{"formula": "O7 Si1 Ta2", "sg": "C2/c", "case": "interstitial hydrogen atom", "xc": "r2SCAN, against HSE06's band edges", "donor CTL below the CB minimum [eV]": 0.71, "acceptor ionisation energy (EA − EV) [eV]": 4.43, "energy separation between the deepest defect level and the nearest band edge [eV]": 0.71, "H⁺ interstitial formation energy at the top of the valence band (chemical potential from H2 gas) [eV]": -2.58}
{"formula": "In1 Li1 S5 Zn3", "sg": "C2", "xc": "r2SCAN+rVV10", "ρ [g/cm³]": 3.88, "decomposition energy (negative if stable) [meV/atom]": 21, "cohesion energy [eV per atom]": 3.48}
{"formula": "AlB2-type scandium diboride(11-22) slab", "sg": "P6/mmm", "xc": "DFT (r2SCAN)", "vacuum work function [eV]": 3.7, "experimental value": "ScB2 (P6/mmm): work function = 2.8 eV (Richardson value, stabilized emission, thermionic emission)"}
{"formula": "Cd1 Mg1 Sb2 Sr3 Te2", "sg": "P3m1", "xc": "r2SCAN+rVV10", "ρ [g/cm³]": 4.96, "decomposition energy (negative if stable) [meV/atom]": 31, "cohesion energy [eV per atom]": 3.49}
{"formula": "As3 B4 S4", "sg": "P-3", "xc": "r2SCAN+rVV10", "ρ [g/cm³]": 3.41, "decomposition energy (negative if stable) [meV/atom]": 12, "cohesion energy [eV per atom]": 4.59}
{"formula": "PtSb2(PO4)2(P2O7)2", "sg": "R-3", "xc": "hybrid DFT (HSE06)", "calculated direct gap Eg^dir [eV]": 2.63, "calculated band gap with SOC [eV]": 2.61}
{"formula": "Ge1 Na4 Te4", "sg": "P-421c", "xc": "r2SCAN+rVV10", "calculated energy gap [eV]": 0.8}
{"formula": "Ba1 La11", "sg": "P-3m1", "xc": "r2SCAN+rVV10", "volume [Å³ per atom]": 38}